Computed values

- monoclinic HfO2(001) between TaN(001) electrodes, Hf atom (bonded to 4 O at 2.04 to 2.27 Å and 1 N at 2.27 Å; 2.4 Å into the monoclinic HfO2(001) from the electrode's outer plane) in a stack: LAK ΔSCF on r²SCAN geometries (remark: atoms' shifts narrowly missed their lab check; one small model of the interface; the stack has a lower, rebuilt form; a final state screened by an electron from the metal, up to 1 eV under the poorly screened one; the oxide's binding energies are probably too high) ΔBE (Hf 4f, Fermi-referenced solid minus vacuum-referenced HfF₄ gas) -8.22 eV
- (010)-oriented monoclinic HfO₂ between two (001)-oriented TiN electrodes with O added at an areal density of 3.7 nm⁻², Hf atom (bonded to 5 O at 1.94 to 2.14 Å; 2.0 Å from the defect's centre; 3.2 Å into the monoclinic HfO2(010) from the electrode's outer plane) at an O vacancy (2.0 Å into the monoclinic HfO2(010) from the electrode's outer plane) in a stack: PBEsol ΔSCF on r²SCAN geometries (remark: atoms' shifts narrowly missed their lab check; one small model of the interface; includes a wider rearrangement of the stack; atoms move off their sites; the defect has rebonded away from its first site; the oxide's binding energies are probably too high) ΔBE (Hf 4f, Fermi-referenced solid minus vacuum-referenced HfF₄ gas) -8.59 eV
- orthorhombic Hf₀.₅Zr₀.₅O₂ MIM structure (W(001) electrodes, O excess of 6.0 atoms/nm²), Hf atom (bonded to 6 O at 2.01 to 2.15 Å; 3.1 Å into the orthorhombic Hf0.5Zr0.5O2 from the electrode's outer plane that the polarization points away from) in a stack: PBEsol ΔSCF on r²SCAN geometries (remark: atoms' shifts narrowly missed their lab check; one small model of the interface; the stack has a lower, rebuilt form; the oxide's binding energies are probably too high) ΔBE (Hf 4f, Fermi-referenced solid minus vacuum-referenced HfF₄ gas) -8.56 eV
- amorphous HfO2 between W(110) electrodes, Hf atom (bonded to 6 O at 2.04 to 2.25 Å; 3.1 Å into the amorphous HfO2 from the electrode's outer plane) in a stack: LAK ΔSCF on r²SCAN geometries (remark: atoms' shifts narrowly missed their lab check; one small model of the interface; the stack has a lower, rebuilt form; the oxide's binding energies are probably too high) ΔBE (Hf 4f, Fermi-referenced solid minus vacuum-referenced HfF₄ gas) -8.60 eV